With DFT-r2SCAN, we obtain for Li3LuBi2 [P-3m1] a theoretical bandgap of 0.00 eV.